First-principles data

## Sc3InN4 (#47)
PET-OMAD-S (machine-learned potential) results
mean atomic volume: 12 Å³/atom